First-principles data

Task: estimate the r²SCAN result for MnGaN2 (space group P-4m2).
Answer: largest atomic moment 3.33 μB, magnetisation 1.00 T, size of the spin polarisation at Fermi level 100 % and lead of parallel spins over the best other order 26 meV per magnetic atom

Task: estimate the r2SCAN+rVV10 result for Li₂MgGeTe₄ (space group I4̄2m, No. 121) (remark: with most of the surface rearranged).
Answer: mean surface energy of the equilibrium shape 0.41 J/m², share of the equilibrium shape on its main form of face 69 %, flatness of the equilibrium shape 1.01, elongation of the equilibrium shape 1, sphericity of the equilibrium shape 0.92 and formation energy of a 5 nm particle -0.594 eV per atom

Task: estimate the r2SCAN+rVV10 result for ScInS₃ (space group P3m1, No. 156).
Answer: net magnetic moment 0.00 μB/atom

Task: estimate the r²SCAN result for Hf3Pb2CN (space group P21/m).
Answer: volume 19.1 Å³/atom